Computed values

Mo/Mo(2 ML)/W(110) (single adatom, pseudomorphic film) by transition-state theory on r2SCAN+rVV10 (remark: not checked against measurements; the added element's arrangement is assumed) → per-path rate constant for hopping in the lowest-barrier direction at 25 °C 84 s⁻¹, per-path rate constant for hopping in the lowest-barrier direction at 100 °C 10000 s⁻¹, per-path rate constant for hopping in the lowest-barrier direction at 250 °C 2.5e+06 s⁻¹, per-path rate constant for hopping in the lowest-barrier direction at 400 °C 5.2e+07 s⁻¹
single Cu atom adsorbed on the Ir(111) surface at 1/4 ML S coverage by transition-state theory on RPBE with r2SCAN+rVV10's prefactor (remark: not checked against measurements; the added element's arrangement is assumed) → per-path rate constant for hopping in the lowest-barrier direction at 25 °C 4.5e+07 s⁻¹, per-path rate constant for hopping in the lowest-barrier direction at 100 °C 3.6e+08 s⁻¹, per-path rate constant for hopping in the lowest-barrier direction at 250 °C 4e+09 s⁻¹, per-path rate constant for hopping in the lowest-barrier direction at 400 °C 1.5e+10 s⁻¹
single Cu atom adsorbed on Si(111) with a monolayer of F (one atop each top-layer Si atom) by transition-state theory on rev-vdW-DF2 with r2SCAN+rVV10's prefactor (remark: the same calculation in r2SCAN+rVV10 missed its lab check on barriers; a lower route may have been missed; the adatom is metastable, as it's lower once it enters or rearranges the surface; an idealized termination) → per-path rate constant for hopping in the lowest-barrier direction at 25 °C 3.5 s⁻¹, per-path rate constant for hopping in the lowest-barrier direction at 100 °C 810 s⁻¹, per-path rate constant for hopping in the lowest-barrier direction at 250 °C 400000 s⁻¹, per-path rate constant for hopping in the lowest-barrier direction at 400 °C 1.2e+07 s⁻¹
single Ru adatom on Ta(110) with Ti in a quarter of its top layer by transition-state theory on PBEsol (remark: not checked against measurements; the added element's arrangement is assumed) → per-path rate constant for hopping in the lowest-barrier direction at 25 °C 0.53 s⁻¹, per-path rate constant for hopping in the lowest-barrier direction at 100 °C 170 s⁻¹, per-path rate constant for hopping in the lowest-barrier direction at 250 °C 130000 s⁻¹, per-path rate constant for hopping in the lowest-barrier direction at 400 °C 5e+06 s⁻¹
one adsorbed Hf atom on an Cu(100) substrate by transition-state theory on PBEsol with r2SCAN+rVV10's prefactor (remark: the same calculation in r2SCAN+rVV10 missed its lab check on barriers) → per-path rate constant for hopping in the lowest-barrier direction at 25 °C 180 s⁻¹, per-path rate constant for hopping in the lowest-barrier direction at 100 °C 19000 s⁻¹, per-path rate constant for hopping in the lowest-barrier direction at 250 °C 3.7e+06 s⁻¹, per-path rate constant for hopping in the lowest-barrier direction at 400 °C 6.8e+07 s⁻¹
a single Cu adatom on Co(0001) with Pb in a quarter of its top layer by transition-state theory on RPBE (remark: not checked against measurements; the added element's arrangement is assumed) → per-path rate constant for hopping in the lowest-barrier direction at 25 °C 32000 s⁻¹, per-path rate constant for hopping in the lowest-barrier direction at 100 °C 1.2e+06 s⁻¹, per-path rate constant for hopping in the lowest-barrier direction at 250 °C 7.4e+07 s⁻¹, per-path rate constant for hopping in the lowest-barrier direction at 400 °C 7.3e+08 s⁻¹
individual Ru adatom on Ti(0001) at +1.5% (tensile) in-plane biaxial strain by transition-state theory on r2SCAN+rVV10 with PBEsol's prefactor (remark: not checked against measurements) → per-path rate constant for hopping in the lowest-barrier direction at 25 °C 1.3e+09 s⁻¹, per-path rate constant for hopping in the lowest-barrier direction at 100 °C 6e+09 s⁻¹, per-path rate constant for hopping in the lowest-barrier direction at 250 °C 3.3e+10 s⁻¹, per-path rate constant for hopping in the lowest-barrier direction at 400 °C 8.7e+10 s⁻¹
isolated Ru(ads) on biaxially strained Mo(110) (ε = −3%, compressive) by transition-state theory on RPBE with r2SCAN+rVV10's prefactor (remark: not checked against measurements) → per-path rate constant for hopping in the lowest-barrier direction at 25 °C 1.8 s⁻¹, per-path rate constant for hopping in the lowest-barrier direction at 100 °C 490 s⁻¹, per-path rate constant for hopping in the lowest-barrier direction at 250 °C 290000 s⁻¹, per-path rate constant for hopping in the lowest-barrier direction at 400 °C 1e+07 s⁻¹
single Mo adatom on Ru(0001) with Ag in a quarter of its top layer by transition-state theory on r2SCAN+rVV10 with PBEsol's prefactor (remark: not checked against measurements; the program warned about an electronic state; the slab's magnetism may be an artefact; the added element's arrangement is assumed) → per-path rate constant for hopping in the lowest-barrier direction at 25 °C 3.5e-24 s⁻¹, per-path rate constant for hopping in the lowest-barrier direction at 100 °C 5.9e-17 s⁻¹, per-path rate constant for hopping in the lowest-barrier direction at 250 °C 1e-08 s⁻¹, per-path rate constant for hopping in the lowest-barrier direction at 400 °C 0.00038 s⁻¹
adsorbed Cu monomer on a pseudomorphic Ru double layer on Rh(111) by transition-state theory on PBEsol (remark: not checked against measurements; the added element's arrangement is assumed) → per-path rate constant for hopping in the lowest-barrier direction at 25 °C 2.2e+10 s⁻¹, per-path rate constant for hopping in the lowest-barrier direction at 100 °C 5.5e+10 s⁻¹
one adsorbed Gd atom on an Ag(111) substrate by transition-state theory on r2SCAN+rVV10 (remark: this method missed its lab check on barriers; only a scale, as the barrier is under 3 kT) → per-path rate constant for hopping in the lowest-barrier direction at 25 °C 2.9e+11 s⁻¹, per-path rate constant for hopping in the lowest-barrier direction at 100 °C 3.8e+11 s⁻¹, per-path rate constant for hopping in the lowest-barrier direction at 250 °C 5.2e+11 s⁻¹, per-path rate constant for hopping in the lowest-barrier direction at 400 °C 6.2e+11 s⁻¹
single Cu adatom on monolayer h-BN by transition-state theory on PBEsol with r2SCAN+rVV10's prefactor (remark: the same calculation in r2SCAN+rVV10 missed its lab check on barriers; only a scale, as the barrier is under 3 kT) → per-path rate constant for hopping in the lowest-barrier direction at 250 °C 1.2e+11 s⁻¹, per-path rate constant for hopping in the lowest-barrier direction at 400 °C 2.2e+11 s⁻¹